First-principles data

oxygen-vacancy–fluorine complex near the interface of an amorphous HfO2 film on amorphous In2O3, 0.6 Å into the amorphous In2O3 from interface 1 by r²SCAN (remark: one site in one model; a lower state of another sort isn't counted; a lower structure may be missing; not checked against measurements) -> Eb (positive if bound) vs. interstitial F 5.8 Å into amorphous In2O3, EF at the valence band maximum of amorphous In2O3 1.40 eV